Calculated properties

Crystal  Space group  System  Method  Remark  Result
nickel silicide Ni₃Si₄  C2/m, No. 12  (010) face, 9.0 Å film  MS1  -  DOS within ~0.2 eV of EF 0.412 states/eV per atom
Pt-Au-Sn compound PtAuSn₄  P4/mmm, No. 123  -  PBEsol  -  minimum optical phonon frequency ω_min at the Γ point (imaginary modes negative) 48.21 cm⁻¹
ordered Cd₀.₈Hg₀.₂Te  I4̄m2, No. 119  -  r2SCAN+D3(BJ)-ATM  -  me* 0.07 m_0
indium selenide In₃Se₄  -  neutral indium vacancy (6-fold site) in a sheet, 28-atom cell  HISS  doubtful  work function 5.86 eV
Cs2NH5  Cm  neutral H vacancy (site 1 of 4), 32-atom cell  HSE06  -  calculated maximum gap around the Fermi energy 2.577 eV; calculated occupied-unoccupied gap 0.908 eV; net μ_spin per cell 1 μ_B; largest local spin magnetic moment μ_spin 0.028 μ_B
Ti₄InGeC₂  P6̄m2, No. 187  -  SevenNet-0 (machine-learned potential)  -  atomic volume 14.3 A^3/atom
Zr2TiN  P63/mmc  (10-10) surface, 11.0 Å film  r2SCAN  -  work function 3.42 eV
Sc-Pd-Au compound ScPd₃Au₃  R3̄, No. 148  (101̄1) face, 11.8 Å film  r2SCAN+SOC  doubtful: it includes the strain energy of another functional's geometry  surface formation energy 1.39 J/m^2
gold indium chromium sulfide AuInCr₄S₈  F4̄3m, No. 216  neutral sulfur vacancy (next to 3 Cr and 1 In), 28-atom cell  PBEsol  -  DOS within ~0.4 eV of EF 0.218 states/eV per atom; spin polarization near the Fermi level 78.97 %; net μ_spin per cell 23.93 μ_B; largest local spin magnetic moment μ_spin 2.811 μ_B
Zr4WGe3  I4/mcm  -  r2SCAN+rVV10  -  calculated band gap 0.00 eV
scandium manganese oxide ScMnO₃  P2₁/c, No. 14  sulfur at the oxygen position (site 1 of 3), 1 in 24  HSE06  not the ground state  lattice constant a 5.083 angstrom; length of lattice vector b 5.413 angstrom; unit cell dimension c 9.074 angstrom; average nearest-neighbor distance at the 3-coordinate dopant site 2.283 angstrom; relative change in mean atomic volume 2.641 %
monoclinic scandium oxyfluoride (010) surface  -  5.1 Å film  PBEsol  -  electron affinity (EA) 1.20 eV